At the WC level, intermetallic FeIr₂Ga₃ (P4/mmm) (on the lattice of FeCo2Ga3) shows a density of states N(E) averaged over approximately EF ± 0.2 eV of 0.270 states/eV per atom. According to vdW-DF3-opt2, the tantalum carbide Ta₂C (I4/mcm) (on the lattice of Ta2B) has a density of states N(E) averaged over approximately EF ± 0.2 eV of 0.467 states/eV per atom.